Calculated properties

HgP2 (Pna21, no. 33) / r²SCAN (remark: doubtful) / conduction-band effective mass 0.24 mₑ
Sr3As2 (P-3m1), on the lattice of Sr3P2 / AM05 / theoretical lowest direct band-gap energy E_dir 1.001 eV
ordered Ba0.375Sr0.625Sn2 (Pm, no. 6) / HSE03 / volume 35 A^3/atom
ordered In0.5GaAl0.5O3 (R-3, no. 148), under an applied pressure of 5 GPa / HSE / theoretical bandgap 4.6 eV
Cd3Zn3SeTe5 (P3m1, no. 156), uniaxially strained by +2% along [0001] / GGA-PBEsol (remark: without LO-TO splitting) / highest phonon wavenumber at q = 0 (without LO–TO splitting) 211 cm^-1
NaInSiF6 (P312, no. 149) / r²SCAN / wavenumber of the lowest-lying optical phonon at the Brillouin zone centre (negative if imaginary) 31.91 cm^-1 / average high-frequency dielectric constant 2.196 / long-wavelength index of refraction (isotropic average) 1.482 / optical birefringence (extraordinary minus ordinary) 0.008
Ba3GeSe5 (I4/mcm, no. 140) / GLLB-SC / theoretical bandgap 2.2 eV
RuIrGa2 (P4/mmm, no. 123) / RPA@r2SCAN / enthalpy of formation -0.5 eV/atom
ordered HgSe0.25Te0.75 (R-3m, no. 166) / r²SCAN / enthalpy of formation -0.1 eV/atom
ordered Ba1.5Sr0.5N2Cl (P1, no. 1) / r²SCAN / enthalpy of formation -1.4 eV/atom
Ga5Sb3Se3 (Pmm2, no. 25) / PBE0 / theoretical bandgap 1.4 eV
ScAlTa2O8 (Cmmm, no. 65) / GGA-PBEsol / compression modulus 211 GPa